Calculated properties

At the PBE level, a (001) slab of rutile-type IrO₂ (film 4.7 angstroms in thickness) shows a work function of 4.68 eV. At the PBE level, the (111) surface of L12 PtNi3 [Pm-3m] (4.2 Å film) (remark: doubtful) shows a magnetic moment per atom of 0.65 μ_B/atom. At the PBEsol level, a thin film exposing the (110) face of BeP₂Sn (ca. 10 Å thick, in the ordered crystal's own setting, outermost P sites occupied by Sb) shows a calculated electronic band gap of 0.43 eV. According to PBEsol, a hafnium dopant on a scandium site (Hf_Sc) in O₂SSc₂ [#194] (1 in every 12 substituted) has a cell parameter a of 3.520 Å, a unit cell dimension c of 12.44 Å, a mean distance between the dopant and its 4 nearest neighbours of 2.070 Å and a change in average atomic volume of 0.485 %. According to PBE, a (110) slab of Ag₂CdLi [#225] (film 4.6 angstroms in thickness) (remark: doubtful) has a density of electronic states g(E) within roughly 0.2 eV on either side of the Fermi level of 0.376 states/eV per atom. According to PET-OMat-S+D3(BJ) (machine-learned potential), a sheet of InTe [P63/mmc] (1 layer) has a cleavage energy Ecl of 0.31 J m-2. According to LDA, a (11-20) slab of B₂NP [#156] (film 8.6 angstroms in thickness) has an ionization potential of 4.94 eV. According to r2SCAN, a neutral nitrogen vacancy (V_N) (site 6 of 8) in ordered Si₂.₅Ge₀.₅N₄ [#6] (28-atom supercell, referenced to the pure elements) (remark: doubtful: it includes the strain energy of another functional's geometry) has an energy of formation of 5.96 eV.